Formula  Symmetry  System  Method  Remark  ω_max(Γ) [1/cm]
Pt-In-Al compound Pt6InAl  P4/mmm  -  PET-OMat-S (machine-learned potential)  without LO-TO splitting  236
cesium indium hydride Cs2InH5  P4/mmm  -  LDA  without LO-TO splitting  1351
Ta-Al-Co-Ni compound TaAlCo3Ni  R3m  -  EAM (force field)  without LO-TO splitting  411
Pt-Ag-Cu compound PtAgCu2  Pmm2  -  EAM (force field)  without LO-TO splitting  238
Co2LiSbSe4  I-42m  -  MACE-MPA-0 (machine-learned potential)  without LO-TO splitting  356
Mo-Ni-Ag compound MoNi2Ag  P4/mmm  -  PET-OMat-S (machine-learned potential)  without LO-TO splitting  240
Ca-Co-Ga compound CaCo2Ga2  I4/mmm  -  PBEsol  without LO-TO splitting  292
C8H7BrO2Ru  P-1  at p = 2 GPa  rVV10  without LO-TO splitting  3212
AuRb5O2Se  P4/mmm  -  MACE-MPA-0 (machine-learned potential)  without LO-TO splitting  540
Zn3Cd2STe4  R3m  -  Stillinger-Weber (force field)  without LO-TO splitting  387
La-Tb-Ag compound La2TbAg  Imm2  -  MACE-MPA-0 (machine-learned potential)  not the ground state; without LO-TO splitting  97
calcium gallium tantalum oxide Ca2GaTaO6  I4/m  -  SevenNet-l3i5 (machine-learned potential)  without LO-TO splitting  818